{"formula": "TiN(111) with a complete NH monolayer at the would-be N positions", "case": "N atom (in C7H13N2Ti; bonded to 2 H and Ti; accepting an H bond from N, donating an H bond to N) of the adsorbed product of the step N-Ti(C5H5)(NMe2)2* + NH3 → N-Ti(C5H5)(NH2)(NMe2)* + HNMe2 (earlier: TiCp(NMe2)3 binds at N-H and loses NMe2 as HNMe2), coverage 1.08 per nm²", "xc": "r²SCAN+rVV10", "remark": "an idealized termination; the product may have lower forms", "bond length d(N-H) [Å]": 1.01, "bond length d(N-Ti) [Å]": 1.93, "acceptor···H separation in the H bond accepted from N–H [Å]": 2.13, "length of the hydrogen bond donated to nitrogen, measured between H and the acceptor [Å]": 2.39, "height above the topmost non-hydrogen atom of the adsorbate-free surface [Å]": 2.5}
{"formula": "Ru(0001), with a quarter layer of O in hcp hollows (2×2)", "case": "band of the symmetric C-H stretch of CH3 bonded to C (one mode per cell) at the reacting site after the step ZnEt2 → ZnEt* + Et*, 1.0 nm² cell", "xc": "r²SCAN+rVV10", "remark": "not checked against measurements; the product may have lower forms", "IIR per cell (E ⊥ surface) [km/mol]": 6.6}
{"formula": "monoclinic ZrO2", "case": "complex of germanium substituting for zirconium and nitrogen substituting for oxygen, charge 0, spin 1/2, on the O site with 3 Zr at a mean 2.09 Å, about C1 symmetry, nucleus: O with 1 Ge at 2.00 Å and 3 Zr at 2.18 to 2.34 Å, 2.9 Å from the atom with the most spin", "xc": "r²SCAN on HSE06 geometries", "remark": "this charge is never the stable one", "e²qQ/h for ¹⁷O [MHz]": -3.41, "∫(ρ↑ − ρ↓) dV over the atom's Voronoi cell [electrons]": 0.015}
{"formula": "the gas-phase abstraction VOCl3 + CH3 → VOCl2 + CH3Cl", "xc": "r²SCAN-D4//ωB97X-D3(BJ)", "remark": "the same calculation in ωB97M-V missed its lab check on transition metals' reaction enthalpies", "ΔHr(T = 298 K) [kJ/mol]": 17.6}
{"formula": "amorphous InGaZnO4", "case": "reaction Zn-O + H2S → Zn-SH + H-O of one molecule with one Zn-O bond, at one 1.92 Å bond picked as typical, with the attacked Zn bonded to 4 O, and the leaving O to 1 Ga, 1 Zn and 1 In at angles of 110° and 113° to the bond", "xc": "transition-state theory on r²SCAN+rVV10", "remark": "not checked against measurements; a learned potential made the glass; other bonds change too; the search is unsure in glasses with a metal; no tunnelling or back reaction", "log10 of the first-order rate constant in s⁻¹ at 400 °C for a molecule adjacent to the bond": 10.8, "log10 of the reaction rate per bond in s⁻¹ at 400 °C, in equilibrium with the gas at 1 bar": -26.9, "log10 of the first-order rate constant in s⁻¹ at 900 °C for a molecule adjacent to the bond": 11.8, "log10 of the reaction rate per bond in s⁻¹ at 900 °C, in equilibrium with the gas at 1 bar": -13.6}
{"formula": "N(CH3)2-precovered (3.7 nm⁻²), Si-terminated Mo3Si(110) with adsorbed SiH2Cl2", "case": "1.35 nm² cell", "xc": "optB88-vdW//rev-vdW-DF2", "remark": "the same calculation in rev-vdW-DF2 missed its lab check on clean surfaces; the layer rearranges into a higher form than its reference, and a lower one may exist; an adsorbed state may be short-lived; the search may have missed a lower arrangement of the layer", "adsorption energy penalty vs. the clean surface (positive = weaker binding) [eV]": 0.18}
{"formula": "rhombohedral LaAlO3", "sg": "R-3c", "case": "N on O's site next to N on O's site, charge +1, C1 symmetry, local vibrational mode: the only one found about its light atoms, mainly a stretch of N-N", "xc": "RPBE at r²SCAN's lattice", "remark": "its lab check passed, but had no case like this", "ω_harm [cm^-1]": 998}
{"formula": "A-La2O3", "case": "complex of aluminum substituting for lanthanum and nitrogen substituting for oxygen, charge +4, at a 4-fold site of O, C1 symmetry, local vibrational mode: the 4th highest of 6", "xc": "DFT (r2SCAN)", "fraction of the mode's kinetic energy localized on the defect's Al atom": 0.41, "fraction of the mode's kinetic energy on an O atom 1.77 Å from the defect's Al (larger fraction of 2 such atoms)": 0.25, "mode kinetic energy fraction on O at 1.77 Å from the defect Al atom (lower value of 2 such neighbors)": 0.22, "fraction of the mode's kinetic energy on one O atom 1.75 Å from the defect Al atom": 0.07, "polar angle θ of the displacement relative to c (defect Al) [degrees]": 29}
{"formula": "amorphous Ga-Zn mixed oxide with a molar Ga-to-Zn ratio of 1:2", "case": "O atom (bonded to 4 Zn; 2.83 Å from the defect) at an O vacancy holding one H (charge -1; as H on metal; the missing O was bonded to 1 Ga and 3 Zn; nearest metals Zn at 1.3 Å, Ga at 1.7 Å, Zn at 2.0 Å, Zn at 2.1 Å and Zn at 3.2 Å)", "xc": "DFT (r2SCAN)", "remark": "such values missed their lab check; a learned potential made the glass; it may ionize in a larger cell; metals trap two of the electrons, and in HSE06 such forms are almost never as stable as charge +1", "¹⁷O NMR quadrupolar coupling parameter C_Q [MHz]": 3.23, "quadrupolar asymmetry": 0.13}
{"formula": "NbB2", "sg": "No. 191", "case": "vacancy-mediated yttrium diffusion, on Nb's site, paired with a vacancy of Nb", "xc": "RPBE on r²SCAN geometries", "remark": "not checked against measurements; activation energies built on it missed their lab check", "migration barrier within the (001) plane [eV]": 5.86, "upper bound on the barrier to 3D long-range migration, Em [eV]": 9.42, "highest saddle-point energy for solute jumps, relative to the most stable solute–vacancy pair [eV]": 5.18}
{"formula": "PtAl2", "sg": "No. 225", "case": "fluorite-type structure, under a constant hydrostatic tension of 2 GPa, in tension along [111], other stresses relaxed, stress and strain counted from the hydrostatic state", "xc": "RPBE", "remark": "past the first instability in r2SCAN", "true tensile stress at 32.5% strain [GPa]": 13.3, "true tensile stress at 35% strain [GPa]": 13.0}
{"formula": "Ge-doped ZnO (P63mc, 6.25% of Zn sites substituted, 2.6×10²¹ cm⁻³)", "case": "periodic array of neutral dopants, at the undoped r2SCAN lattice, site symmetry m, no spin-orbit coupling", "xc": "HSE06 on r²SCAN geometries", "remark": "not checked against measurements", "doped-to-undoped conduction band velocity ratio at the filling level for one electron per dopant, corrected for supercell band folding": 0.86, "Bloch character of the unfolded conduction band at the filling level for one electron per dopant atom [%]": 67, "projection of the conduction band onto Ge atoms at the Fermi energy for one electron per dopant atom [%]": 5.9, "host CB weight on the substitution site before doping (at EF for one electron per dopant) [%]": 2.7}
{"formula": "amorphous In-Zn mixed oxide with a molar In-to-Zn ratio of 1:5", "case": "Zn atom (with a share of the trapped electrons; neighbours O at 1.96, 2.02 and 2.04 Å; nearest metal In at 2.55 Å; 2.52 Å from the defect) at an O vacancy holding one H (charge -1; as H on metal; the missing O was bonded to 4 Zn; nearest metals Zn at 1.9 Å, Zn at 1.9 Å, Zn at 2.0 Å, Zn at 2.5 Å and In at 3.0 Å)", "xc": "HSE06 on r²SCAN geometries", "remark": "such values missed their lab check; a learned potential made the glass; it may ionize in a larger cell; metals trap two of the electrons, and in HSE06 such forms are almost never as stable as charge +1", "C_Q(⁶⁷Zn) [MHz]": -18.7, "quadrupolar asymmetry": 0.57}
{"formula": "amorphous In-Ga-Zn oxide (In:Ga:Zn = 1:3:2)", "case": "O atom (bonded to 2 Ga and 1 Zn; 4.00 Å from the defect) at interstitial H (charge +1; as a hydroxyl; nearest metals Ga at 2.3 Å, Ga at 2.4 Å, Zn at 2.5 Å, Zn at 2.9 Å and Ga at 3.1 Å)", "xc": "DFT (r2SCAN)", "remark": "not checked against measurements; a learned potential made the glass; includes a lasting rearrangement of the glass; without the cell's charged background, about 0.2 eV higher per unit of positive charge; with the core hole its sign may differ", "initial-state O 1s core-level shift (CLS) from the mean O binding energy in the defect-free film [eV]": 0.27, "initial-state ΔBE(O 1s) vs. the same atom without the defect [eV]": 0.04}
{"formula": "antipolar Pbca phase of HfO2 with Al and Mo substituted on 6.25% and 3.12% of the cation sites, respectively", "case": "stress-free, one quasi-random Hf29Al2MoO64 cell", "xc": "DFT (PBEsol)", "remark": "not checked against measurements", "relative energy (polar Pca2_1 phase = 0) [meV per formula unit]": -1.7}
{"formula": "antiparallel-stacked MgCl2 bilayer in the AbC AcB configuration", "case": "sites lettered from the bottom, anions in capitals", "xc": "optB86b-vdW", "remark": "not checked against measurements", "valence band edge Ev relative to the vacuum above the top surface [eV]": -8.294, "CBM energy referenced to the top-surface vacuum level [eV]": -2.448}